Calculated properties

alpha-Al2O3 (R-3c), substitutional carbon impurity at the oxygen site neighboring an oxygen vacancy, at the energy minimum of the migration path
functional: DFT (r2SCAN)
remark: a rival form or path lies close; not checked against measurements
defect relaxation volume for q = 0: 8.1 Å3

amorphous InGaZnO4, O atom (bonded to 3 In; 3.34 Å from the defect) at an O vacancy (charge 0; the missing O was bonded to 1 In, 1 Ga and 1 Zn; nearest metals Ga at 1.7 Å, Zn at 1.8 Å, In at 2.4 Å, Zn at 3.2 Å and In at 3.4 Å)
functional: DFT (r2SCAN)
remark: not checked against measurements; a learned potential made the glass; with the core hole its sign may differ
ΔEB(O 1s, initial state) with respect to the pristine-film O average: -0.13 eV
initial-state oxygen 1s core-electron binding energy minus that of the same atom without the defect: 0.07 eV

OH-terminated amorphous SiO2 (4.1 OH nm⁻²), reaction Ru(tmm)(CO)3 → Ru(tmm)(CO)2* + CO (Ru(tmm)(CO)3 = tricarbonyl(trimethylenemethane)ruthenium) at a full inhibitor layer of pivalic acid (bound by tBuCOOH + OH* → C5H9O2* + H2O; 2.8 per nm²), less one molecule per cell,, 1.45 nm² periodic slab, gas held at 10 Pa
functional: transition-state theory on ωB97M-V//r2SCAN+rVV10
remark: not checked against measurements; one patch of a glass that a learned potential made; the slab has a lower form; with estimated vibrations
log10 of the forward rate constant from the adsorbed state (s⁻¹) at 250 °C: -3.8

bare Cu(111) surface, Si atom (in C2H6ClSi; bonded to 2 C and Cl, and to 3 Cu of the surface) of reacted SiMe2Cl2 (split into C2H6ClSi (on Cu) and Cl (on Cu)), adsorption density 1.14 nm⁻²
functional: PBEsol ΔSCF on r2SCAN+rVV10 geometries
remark: not checked against measurements; other products may be lower
core-level Si 2p3/2 binding-energy shift (relative to Si bonded to 2 C and 2 Cl in gaseous SiMe2Cl2, after adding the adsorbate-free surface's work function): -2.66 eV

freestanding HfO2 membrane with (011) faces and 8 cation layers, derived from the polar oIII polymorph (Pca2_1), polar c axis, NH2⁻ groups added to the positive face and H⁺ ions to the negative face, 1 of each per 37 Å² surface cell
functional: r2SCAN+rVV10
remark: not checked against measurements
ECN of cation layer 7 from the P+ surface: 6.9
ECN of cation layer 8 from the P+ surface: 5.3

clean GaN(10-10) under −3.0% biaxial strain, neutral O atom on N's site, slab model with a 1.24 nm² lateral cell
functional: rev-vdW-DF2//r2SCAN+rVV10
remark: r2SCAN+rVV10 missed its lab check; includes a rearrangement of the surface; the reference has a trapped carrier, so it depends on that one's depth
E_seg (layer 6 → layer 2), negative if favorable: -0.52 eV

a-InGaZnO (In:Ga:Zn = 1:3:2) with one O atom replaced by F, on a threefold-coordinated O site with Ga neighbors at 1.85, 1.87 and 1.89 Å in the pristine host
functional: DD-PBE0
remark: a learned potential made the glass; not checked against measurements; one site in one model; the ion has left its site, so it's more like an interstitial near a neutral vacancy
transition level (+1/-1) below Ec: 0.48 eV

polar orthorhombic (Pca21) ZrO2 with Y on 6.25% of the cation sites and Nb on 6.25% of the cation sites, stress-free, one quasi-random Zr28Y2Nb2O64 cell, uniform polarization reversal with oxygen crossing the cation planes, through Pbcm
functional: r2SCAN+rVV10
average volume per cation in the transition-state structure: 33.21 Å3
calculated Eg (at the transition state): 3.73 eV